First-principles data

Q: What does MS-B86bl give for Zn<sub>In</sub><sup>×</sup> in cubic intermetallic ZrRhZnIn (F-43m) (vs. pure elements, 32 atoms/cell) (remark: doubtful: it includes the strain energy of another functional's geometry)?
A: The formation energy E<sub>f</sub> is 0.34 eV.